r2SCAN+rVV10 predicts that HBr adsorbed on the amorphous HfO2 surface carrying 6.7 OH per square nanometre (coverage 0.84 × 10¹⁴ cm⁻², molecular state) (remark: one small patch, and a learned potential made the glass; at best metastable, as a reacted form is lower in r2SCAN+rVV10) has a net charge of the adsorbed species by Bader partitioning of 0.01 e and an adsorption-induced vacuum level shift of -0.14 eV.

r2SCAN+rVV10 predicts that SiH3(NMe2) adsorbed on bare hexagonal La2O3(0001) (coverage 0.83 per nm², intact) has a net charge of the adsorbed species by Bader partitioning of 0.08 e and an adsorption-induced vacuum level shift of 0.42 eV.